Calculated properties

Calculations on a (110)-oriented monoclinic copper antimony disulfide surface (space group C2/c, no. 15) (9.8 Å thick film) with SOGGA yield a VBM depth below vacuum of 4.70 eV. In experiments on CuSbS2 (Pnma), the ionisation energy is 4.98 eV (XPS).
Calculations on the (110) surface of Cd2OS (space group Cmc21) (7.0 Å film) with PBEsol (remark: doubtful: the cells may differ in a second way, such as a distortion that only some of them made, so their differences needn't come from the stated change) yield a VBM depth below vacuum of 6.00 eV.
With HSE06+D3, we obtain for an atomically thin sheet of orthorhombic HRhS₂ (space group Pmn2₁, no. 31) (2L) a VBM depth below vacuum of 6.08 eV.
With HSE06, we obtain for a (100)-oriented orthorhombic MgO₂Zn surface (space group Pna2₁, no. 33) (11.3 Å thick film) a VBM depth below vacuum of 6.55 eV.
With r²SCAN, we obtain for a (11-20)-oriented trigonal O₆RuTeTl surface (space group P312, no. 149) (10.5 Å thick film) a VBM depth below vacuum of 5.97 eV.
With HISS, we obtain for a (110)-oriented tetragonal FrInO₂ surface (space group I-42d, no. 122) (20.2 Å thick film) (remark: doubtful: the cell may not be fully relaxed) a VBM depth below vacuum of 5.84 eV.
With PBEsol, we obtain for a (100)-oriented orthorhombic cesium tetrabromogallate surface (space group Pnma, no. 62) (12.2 Å thick film) a VBM depth below vacuum of 6.72 eV.
With r²SCAN, we obtain for a sheet of Pt5Se7Te3 (space group Cm) (1 layer) (remark: doubtful) a VBM depth below vacuum of 5.69 eV.
With r²SCAN+rVV10, we obtain for the (010) surface of Rb4NiO4 (space group C2/m) (6.3 Å film) a VBM depth below vacuum of 1.30 eV.
Calculations on a (101)-oriented tetragonal Br₄Cl₂Cs₂Po surface (space group I4/mmm, no. 139) (18.8 Å thick film) with PBEsol yield a VBM depth below vacuum of 6.34 eV.
Calculations on a (001)-oriented orthorhombic hafnium germanate surface (space group P2₁2₁2, no. 18) (11.0 Å thick film) with sX-LDA yield a VBM depth below vacuum of 5.48 eV.
Calculations on a (100)-oriented tetragonal Br₂Li₄O surface (space group I4/mmm, no. 139) (3.9 Å thick film) with HSE12s yield a VBM depth below vacuum of 6.89 eV.
Calculations on an atomically thin sheet of MoSe₂Te₂W with r²SCAN yield a VBM depth below vacuum of 5.11 eV.
With N12-SX, we obtain for a thin (110)-oriented layer of CoH₆LiNa₂ (thickness ≈ 7 Å) a VBM depth below vacuum of 6.08 eV.
With PBEsol+D3, we obtain for a thin (110)-oriented layer of AuBa₂Sb (around 12 Å in thickness, indices relative to the ordered structure's axes) a VBM depth below vacuum of 3.06 eV.
Calculations on an atomically thin sheet of BiSiTe₃ with LDA yield a VBM depth below vacuum of 5.56 eV.